At the r2SCAN on HSE06 geometries level, N-site As next to N-site As in GaN (gallium nitride) (charge +1, spin 1/2, about Cs symmetry, nucleus: Ga with 4 N at 1.93 to 1.95 Å, 5.05 Å from the atom with the most spin, mean of 2 alike) (remark: the isotropic part lacks core polarization; in a test radical the isotropic part was over 25% off the all-electron value) shows a ⁶⁹Ga isotropic hyperfine coupling of 15.4 MHz and a Ga-69 dipolar hyperfine constant A_dip (A∥ = A_iso + 2A_dip) of 3.17 MHz. According to HSE06, a vacant O site next to Ga-site Li in beta-gallium oxide (charge +1, spin 1/2, on the Ga site with 4 O at a mean 1.84 Å and the O site with 3 Ga at a mean 1.91 Å, about C1 symmetry, nucleus: Ga with 6 O at 1.92 to 2.07 Å, 2.03 Å from the atom with the most spin) (remark: the isotropic part lacks core polarization) has a ⁶⁹Ga isotropic hyperfine coupling of -50.3 MHz and a Ga-69 dipolar hyperfine constant A_dip (A∥ = A_iso + 2A_dip) of -0.41 MHz.